{"compound": "oxidation of the Ga–As bond in Ga(OH)2(H2O)-AsH2 (a cluster model of GaAs) by aqueous H2O2 in the presence of H3O⁺", "system": "3 further explicit waters, etchant at 1 mol/L, its parts already together, an alternative to the lowest path found, one-step oxidation", "method": "ωB97M-V/C-PCM//B3LYP-D4", "remark": "this method missed its lab check; a closed shell was kept, though an open one is lower; probably too high, as this functional overestimates saddles with a long O-O bond; the metal has fewer neighbors than in many solids, so may react far more easily than its film; the metal may hold too few waters; ωB97M-V's barriers on metals are below measured ones", "Gibbs free energy barrier at 25 °C (largest rise from the reactants or any preceding minimum) [kJ/mol]": 111.6}
{"compound": "hydroxylated α-quartz SiO2(0001) (9.7 geminal silanols/nm²)", "system": "etch step (*O)SiF3 + SF4(g) → *OSF3 + SiF4(g) (SF4 breaking the last Si-O back bond; once the site has reacted with 1 HF), 1.44 nm² cell", "method": "RPBE//r2SCAN+rVV10", "remark": "not checked against measurements", "adsorption energy E_ads before reaction (negative = exothermic) [eV]": 0.25, "overall reaction energy (isolated reactants to isolated products) [eV]": 0.22, "rxn energy (sep. reactants → sep. products, best site found) [eV]": -0.07, "energy of reaction from infinitely separated reactants to surface-bound products prior to desorption [eV]": 0.84}
{"compound": "rutile (TiO2)", "system": "manganese-on-titanium substitution, net spin 4 μB at charge -1 and 5 μB at charge -2", "method": "DD-r2SCAN", "remark": "depends on the cell's size", "(−/2−) defect level above the top of the valence band [eV]": 2.43, "(−/2−) defect level below the bottom of the conduction band [eV]": 1.04}
{"compound": "MoP", "space_group": "P-6m2", "system": "dissolved Zr, rich limits set by the pure elements or spontaneous vacancies, ignoring other compounds", "method": "optB86b-vdW on r2SCAN geometries", "remark": "the same calculation in r2SCAN missed its lab check; this route is in doubt", "equilibrium E_a for Mo-vacancy-assisted diffusion from the ground-state site, Mo-rich [eV]": 6.18, "Q (V_Mo mechanism, equilibrium, P-rich, from the most stable site) [eV]": 4.81}
{"compound": "zincblende Si0.5Ge0.5", "system": "tin-on-germanium substitution neighboring a silicon vacancy, an ordered alloy, charge 0, spin 1, about C3v symmetry, nucleus: Sn with 3 Si at 2.69 to 2.70 Å, part of the defect, 3.12 Å from the atom with the most spin", "method": "r2SCAN on HSE06 geometries", "remark": "the ground state is unsure; probably depends on the cell's size; the isotropic part lacks core polarization", "a_iso(¹¹⁹Sn) [MHz]": 179, "anisotropic ¹¹⁹Sn hyperfine coupling constant b (A∥ = a + 2b) [MHz]": 5.70}
{"compound": "In-Ga-Zn oxide (amorphous, 1:4:1 metal atomic ratio)", "system": "O atom (of a hydroxyl; neighbours Ga at 1.94 Å (which has 5 O), In at 2.36 Å (6 O); H at 0.968 Å; 0.97 Å from the defect) at interstitial H (charge -1; as a hydroxyl; nearest metals Ga at 2.4 Å, Ga at 2.7 Å, In at 2.8 Å, In at 3.0 Å and Ga at 3.1 Å)", "method": "DFT (r2SCAN)", "remark": "not checked against measurements; a learned potential made the glass; metals trap two of the electrons, and in HSE06 such forms are almost never as stable as charge +1; without the cell's charged background, about 0.2 eV higher per unit of positive charge; with the core hole its sign may differ", "initial-state contribution to the O 1s binding energy shift from the average over O atoms in the defect-free film [eV]": 0.61, "initial-state contribution to the O 1s binding energy shift, referenced to the same atom with no defect present [eV]": 1.14}
{"compound": "MgO", "space_group": "Fm-3m, cubic", "system": "nitrogen-on-oxygen substitution neighboring a magnesium vacancy, charge -1, spin 1, about C2v symmetry, nucleus: N with 5 Mg at 2.19 to 2.24 Å, part of the defect and with the most spin", "method": "r2SCAN on HSE06 geometries", "remark": "in a test radical the isotropic part was over 25% off the all-electron value", "a_iso(¹⁴N) [MHz]": 37.0, "axial part b of the ¹⁴N hyperfine interaction (A∥ = a_iso + 2b) [MHz]": -19.1}
{"compound": "Ru", "space_group": "P6_3/mmc, hexagonal", "system": "randomly distributed Mg_Ru substitutional defects, 3.1 per 100 lattice sites, atoms at rest, averaged over directions", "method": "PBEsol + Kubo-Greenwood", "residual electrical resistivity [μΩ·cm]": 18.9, "ratio of residual resistivity ρ_0 to defect content [μΩ cm per % of sites]": 6.0}
{"compound": "cuprite Cu2O", "system": "zinc-on-copper substitution neighboring an oxygen vacancy, charge +1, atom: Zn with 1 O at 1.93 Å and 3 Cu at 2.46 to 2.48 Å, part of the defect", "method": "DFT (r2SCAN)", "ground-state Bader charge of Zn [e]": 0.59}
{"compound": "ZnO (hexagonal, P63mc) with 6.25% Ge occupancy on the Zn site (2.6×10²¹ cm⁻³)", "system": "periodic array of neutral dopants, at the undoped r2SCAN lattice, site symmetry m, no spin-orbit coupling", "method": "HSE06 on r2SCAN geometries", "remark": "not checked against measurements", "shift of the lowest VBM sublevel (doped − undoped) [eV]": -0.164, "spectral weight carried by the lowest component of the split valence band maximum [%]": 22, "doping-induced shift of the second-lowest VBM-derived level [eV]": -0.039, "weight of the second-lowest split VBM level in the spectral function [%]": 36, "change on doping of the energy of the third-lowest level split off the valence band edge [eV]": 0.019, "percentage spectral weight of the third-lowest split VBM level [%]": 9}
{"compound": "β-Si3N4(0001) with 6.0 NH2 and 6.0 NH per nm²", "system": "reaction Si-N-H* + WF6 → Si-N-WF5* + HF (next cycle's ligand exchange; following N-H* + SiCl4 → N-SiCl3* + HCl and then N-SiCl3* + NH3 → N-SiCl2(NH2)* + HCl and then N-SiCl2(NH2)* + NH3 → N-SiCl(NH2)2* + HCl and then N-SiCl(NH2)2* + NH3 → N-Si(NH2)3* + HCl; the grafted Si is bonded to one NH of the surface), 1.50 nm² cell", "method": "HSE06-D3(BJ)//r2SCAN+rVV10", "calculated band gap of the thin slab before the reaction step (surface states included) [eV]": 4.11, "energy of the slab's highest occupied state with respect to vacuum prior to reaction [eV]": -4.95, "energy of the slab's lowest unoccupied state relative to the vacuum level before reaction [eV]": -0.84, "calculated band gap of the thin slab at the transition state (surface states included) [eV]": 1.63, "calculated thin-slab E_g including surface states after reaction and desorption of any gaseous byproduct [eV]": 2.34, "post-reaction HOMO level of the slab relative to E_vac (any gaseous by-product removed) [eV]": -5.74}
{"compound": "polar orthorhombic (Pca21) HfO2 with Y on 6.25% of the cation sites and W on 3.12% of the cation sites", "system": "stress-free, one quasi-random Hf29Y2WO64 cell", "method": "r2SCAN+rVV10", "remark": "not checked against measurements", "average high-frequency dielectric constant ε_∞": 4.77}
{"compound": "polar orthorhombic (Pca21) Hf0.5Zr0.5O2 with Sc on 9.38% of the cation sites and P on 9.38% of the cation sites", "system": "stress-free, one quasi-random Hf13Zr13Sc3P3O64 cell", "method": "DFT-LDA", "remark": "not checked against measurements", "unit-cell dimension a [Å]": 5.224, "unit-cell parameter b [Å]": 4.962, "unit-cell dimension along the c axis [Å]": 5.004}
{"compound": "3C-GaP", "system": "palladium-on-gallium substitution, charge -3", "method": "DFT (r2SCAN)", "remark": "such values missed their lab check, which had only other elements; one k-point can split like atoms by about 0.3 eV", "ΔE_B(P 2p) relative to the perfect crystal (initial state, mean of 4 atoms 2.3 Å from the defect centre) [eV]": -1.37, "ΔE_B(Ga 2p) relative to the perfect crystal (initial state, mean of 11 atoms 3.8 Å from the defect centre) [eV]": -1.04}
{"compound": "rhombohedral TiBaO3", "system": "zinc interstitial defect", "method": "hybrid DFT (HSE06)", "nearest-neighbour Zn–O distance, charge state +2 [Å]": 1.96, "nearest-neighbour Zn–O distance, charge state +1 [Å]": 1.95}
{"compound": "uncovered (111) face of iridium", "system": "band of the skeletal bend at N bonded to two C and two Ir (mixed with the rock of CH3 bonded to N; the highest in wavenumber of 3 such; one mode per cell) at the reacting site after the step Hf(NMe2)4 → Hf(NMe2)3* + NMe2*, 1.0 nm² cell", "method": "r2SCAN+rVV10", "remark": "the product may have lower forms", "contrib. of named motion to band [%]": 39}